Simulation summary

- CuCrSnTe4 (Imma): r2SCAN+rVV10 (remark: metallic, and in good metals electrons carry most of the heat) bulk/shear modulus ratio 2.52, longitudinal sound velocity v<sub>L</sub> 3.72 km/s, S-wave velocity V<sub>S</sub> 1.90 km/s, mean acoustic wave velocity 2.12 km/s, Debye temperature θ<sub>D</sub> 210 K, amorphous limit of the lattice thermal conductivity 0.46 W/m·K
- V2O3 (P-1): r2SCAN+U C<sub>44</sub> 72.9 GPa, C<sub>55</sub> 79.9 GPa, C<sub>66</sub> 70.5 GPa, C<sub>14</sub> 6.0 GPa, C<sub>15</sub> 14.7 GPa, C<sub>16</sub> -1.4 GPa
- MgCoRuSi (F-43m, No. 216): r2SCAN cell volume per atom 12.3 Å³ per atom
- Co2HfGe (Fm-3m): r2SCAN cell volume per atom 13.5 Å³ per atom
- Ca<sub>3</sub>PdCu<sub>8</sub> (R3m, No. 160): r2SCAN Ca 3d projected DOS at the Fermi level (states/eV per Ca atom) 0.39, Pd 4d projected DOS at the Fermi level (states/eV per Pd atom) 0.12, Cu 3d projected DOS at the Fermi level (states/eV per Cu atom) 0.10
- lacunar spinel GaTi<sub>4</sub>S<sub>8</sub>: r2SCAN slope of ln(magnetic moment) vs. ln(volume) 1.36, bulk modulus under hydrostatic loading 69.7 GPa
- Cu3ZrSe4 (Amm2): r2SCAN ħω_p (intraband, unscreened) 2.68 eV, lowest bare plasma energy over all polarisations 2.53 eV, lowest-energy plasmon 18.09 eV, solar absorptivity of the opaque material 64 %, visible transmittance T<sub>vis</sub> at a film thickness of 10 nm 37 %, energy width ΔE of the hyperbolic window 0.00 eV
- LuCuW<sub>2</sub>O<sub>8</sub> (P2/c, No. 13): r2SCAN + SOC valence-band spin splitting 0.00 meV, spin-splitting parameter α of the valence band 0.00 eV Å, spin-orbit-induced spin splitting in the conduction band 0.00 meV, spin-splitting strength α in the conduction band 0.00 eV Å
- La<sub>2</sub>Ru<sub>2</sub>CP<sub>2</sub> (C2/m, No. 12): r2SCAN plasma energy ħω_p 3.13 eV, Fermi velocity v<sub>F</sub> (rms) 3.67 ×10⁵ m/s, product of electrical resistivity ρ and carrier mean free path λ 19.6 ×10⁻¹⁶ Ω m², plasma frequency along the direction where it is lowest 2.41 eV, maximum plasma energy ħω_p 3.60 eV, resistivity–mean free path product along the best axis 15.1 ×10⁻¹⁶ Ω m²
- Gd<sub>3</sub>NiGa<sub>5</sub> (P-62m, No. 189): r2SCAN net spin moment 0.79 μB per atom
- Tl<sub>2</sub>PuSe<sub>3</sub> (P2<sub>1</sub>/m, No. 11): r2SCAN+rVV10 minimum Pu–Se interatomic distance 2.74 Å, minimum Tl–Se interatomic distance 3.12 Å
- Ba<sub>2</sub>CuMnAl<sub>2</sub>F<sub>14</sub> (C2/c, No. 15): r2SCAN+U magnetic moment at the Cu site -0.77 Bohr magnetons, magnetic moment at the Mn site 4.28 Bohr magnetons